{"compound": "B-niobium pentoxide", "system": "O vacancy", "method": "the study of a defect in HSE06 (with r2SCAN's lattice and size correction)", "ΔE between deepest V_anion level and nearest band edge (HSE06) [eV]": 0.63}
{"compound": "SnZnHgCuLi₃SiS₈", "space_group": "P2, monoclinic", "system": "S vacancy", "method": "the study of a defect in HSE06 (with r2SCAN's lattice and size correction)", "ΔE between deepest V_anion level and nearest band edge (HSE06) [eV]": 0.46}
{"compound": "anatase titanium dioxide", "space_group": "I4₁/amd, tetragonal", "system": "O vacancy", "method": "a hydrogen-like model (on r2SCAN's band mass)", "remark": "a hydrogen-like estimate", "ΔE between deepest V_anion level and nearest band edge (HSE06) [eV]": 0.02, "donor level below the CBM (HSE06) [eV]": 0.00}
{"compound": "ThBaS₃", "space_group": "Pnma, orthorhombic", "system": "S vacancy", "method": "the study of a defect in HSE06 (on r2SCAN's structures)", "ΔE between deepest V_anion level and nearest band edge (HSE06) [eV]": 1.07, "donor level below the CBM (HSE06) [eV]": 0.29}